Computed values

- Ge3SiO8 (Cmmm), temperature: 300: r²SCAN κ_L,c(300 K) from DFT (r2SCAN) + phonon BTE 47.54 W/mK
- ThPtSn (F-43m): r²SCAN formation energy from the elements -1.18 eV/atom
- HfZrN2 (R-3m): r²SCAN mean atomic volume 11.8 Å3/atom
- NaTi2BrCl8 (P2_1): r2SCAN+U+rVV10 mean atomic volume 25.4 Å3/atom
- MgGa4Al7Nb3O24 (Cm): r²SCAN formation energy from the elements -2.85 eV/atom
- Na4Li8Sn3Sb (R3m): r²SCAN bulk modulus B 26 GPa
- Mg8Pd9Sn8 (F-43m), (100) surface: r²SCAN surface energy 1.10 J m⁻²
- Lu2Sc2SiBiTe2 (R-3m): r²SCAN magnetic moment per atom 0.00 μB per atom
- KWN2 (P4/nmm): rev-vdW-DF2 mean atomic volume 16.2 Å3/atom
- Cu2ZnTi2Ta2O12 (Pnnn): r2SCAN+U, with HSE06's ε∞ ω_max(Γ) with LO–TO splitting 835 cm⁻¹
- WBSe3 (P3m1): DD-r2SCANH with spin-orbit coupling calculated bandgap 1.70 eV
- CdBe5Se6 (Cm), (22-1) slab: r²SCAN (remark: may be polar) surface energy 0.63 J m⁻²